DFT (r2SCAN) predicts that Ca2Ti2SnSiO10 (space group C2, monoclinic) (+2.25% biaxial (010) strain at constant perpendicular cell length) has a lowest zone-center optical phonon frequency (negative if imaginary) of -215.1 1/cm.
DFT (r2SCAN) predicts that CaBO3 (space group P1) has a lowest zone-center optical phonon frequency (negative if imaginary) of 99.26 1/cm, a direction-averaged optical dielectric constant of 2.777 and an orientationally averaged refractive index in the long-wavelength limit of 1.666.
hybrid DFT (HSE06) predicts that LaMnCoP2 (space group I-4m2) has a lowest zone-center optical phonon frequency (negative if imaginary) of 131.7 1/cm.
DFT (LDA) predicts that ordered Na1.5Li0.5Se (space group P-4m2, tetragonal) has a lowest zone-center optical phonon frequency (negative if imaginary) of 85.80 1/cm.
DFT-PBEsol predicts that SrLaZn2Si2 (space group P-3m1, trigonal) has a lowest zone-center optical phonon frequency (negative if imaginary) of 94.55 1/cm, a ρab (phonon-limited, 300 K) of 44.18 μΩ·cm, a 300 K lattice-scattering resistivity along c of 334.8 μΩ·cm, a λ of 0.328 and an electron mean free path at 300 K of 4.659 nm.
r2SCAN+D3(BJ) predicts that MoVS2Se2 (space group P3m1, trigonal) (external pressure of 1 GPa) has a lowest zone-center optical phonon frequency (negative if imaginary) of 32.05 1/cm.
DFT-PBEsol gives Ba2La2Ag2SeS5 (space group Cm, monoclinic) (lattice fixed to that of Sr2La2Ag2SeS5) a lowest zone-center optical phonon frequency (negative if imaginary) of 35.78 1/cm.
SevenNet-0 (machine-learned potential) gives Mo6B3C (space group Amm2) (-0.5% biaxial strain in the (001) plane) a lowest zone-center optical phonon frequency (negative if imaginary) of -129.3 1/cm.
hybrid DFT (HSE06) predicts that YTiSe (space group P4/nmm, tetragonal) has a lowest zone-center optical phonon frequency (negative if imaginary) of 71.72 1/cm.
CAM-B3LYP+SOC predicts that Na2GeTeO6 (space group R-3, rhombohedral) has a lowest zone-center optical phonon frequency (negative if imaginary) of 90.29 1/cm.
hybrid DFT (HSE06) gives TiTaRe2 (space group Pmmm, orthorhombic) a lowest zone-center optical phonon frequency (negative if imaginary) of 122.9 1/cm.
DFT-PBEsol gives YRu2P2 (space group I4/mmm, tetragonal) a lowest zone-center optical phonon frequency (negative if imaginary) of 114.5 1/cm.